Simulation summary

At the r2SCAN on HSE06 geometries level, S on O's site in monoclinic HfO2 [P21/c] (charge -1, spin 1/2, on the O site with 3 Hf at a mean 2.08 Å, about C1 symmetry, nucleus: O with 4 Hf at 2.13 to 2.27 Å, 2.14 Å from the atom with the most spin) (remark: in a test radical the isotropic part was over 25% off the all-electron value) shows an isotropic hyperfine interaction with the oxygen-17 nucleus of -4.10 MHz and an electron–nuclear dipolar coupling constant T for ¹⁷O (A∥ = A<sub>iso</sub> + 2T) of -5.76 MHz.

At the DFT-HSE06 level, C on O's site next to interstitial F in α-quartz SiO2 [P3221] (charge 0, spin 1/2, about C1 symmetry, nucleus: O with 2 Si at 1.61 to 1.62 Å, 2.79 Å from the atom with the most spin) shows an isotropic hyperfine interaction with the oxygen-17 nucleus of -4.74 MHz, an electron–nuclear dipolar coupling constant T for ¹⁷O (A∥ = A<sub>iso</sub> + 2T) of -2.99 MHz, a ¹⁷O C<sub>Q</sub> of -5.33 MHz, an asymmetry parameter η of 0.26, a spin density integrated over the atom's Voronoi cell of 0.017 electrons and a net s-electron spin within the atom's projector augmented-wave sphere of 0.001 electrons.